{"formula": "V2ReCuAs2", "sg": "Imma", "xc": "LAK", "remark": "doubtful: it includes the strain energy of another functional's geometry", "excess enthalpy over a mechanical mixture of P4/nmm VCuAs and P4/nmm VReAs [meV atom⁻¹]": -39.50}